Calculated properties

formula  symmetry  theory  free-carrier plasma frequency [eV]  root mean square (RMS) electron velocity on the Fermi surface [×10⁵ m/s]  ρ0 × λ [×10⁻¹⁶ Ω m²]  smallest principal plasma frequency [eV]  maximum plasma frequency [eV]  ρλ along the most favorable axis [×10⁻¹⁶ Ω m²]
Fe6IrPt  P4/mmm  DFT (r2SCAN)  5.47  5.13  11.4  5.36  5.68  9.40